We ran HSEsol on RaTe in Pm-3m, #221 and found that its calculated electronic band gap is 1.71 eV.
Measurements on Nd2O3 (P-3m1) find a band gap of 4.6 eV. When Nd2O3 in Cmc2_1, #36 is calculated with DFT-HSE06 (remark: 4f levels left out), the calculated electronic band gap is 4.37 eV.
When Sr2Lu2O5 in Cmcm, #63 is calculated with r²SCANh, the calculated electronic band gap is 4.64 eV.
When Y2RuTe2 in I-42d, #122 is calculated with r²SCAN+rVV10, the calculated electronic band gap is 0.00 eV.
When Rb2Zn3Ga3As6 in R32, #155 is calculated with r²SCAN+rVV10, the calculated electronic band gap is 0.00 eV.
We ran DFT-HSE06 on CsF2 in I4/mmm, #139 and found that its calculated electronic band gap is 2.80 eV.
When TlCuHfSe3 in Cmcm, #63 is calculated with DFT-HSE06, the calculated electronic band gap is 1.24 eV.
We ran DFT-PBE on BaRhPt in P4122 and found that its calculated electronic band gap is 0.00 eV.